With LAK on r²SCAN geometries, we obtain for an O atom (bonded to 2 In, 1 Ga and 1 Zn; to 2 In and 1 Ga without the defect; 3.02 Å from the defect) at an O vacancy holding one H (charge -1; as H on metal; the missing O was bonded to 2 In and 1 Ga; nearest metals Zn at 1.5 Å, In at 1.9 Å, Zn at 2.1 Å, Zn at 2.6 Å and Ga at 3.0 Å) in amorphous InGaZnO<sub>4</sub> generated with a cooling rate of 270 K/ps (remark: such values missed their lab check; a learned potential made the glass; metals trap two of the electrons, and in HSE06 such forms are almost never as stable as charge +1; includes a lasting rearrangement of the glass) a ¹⁷O C_Q of -1.59 MHz.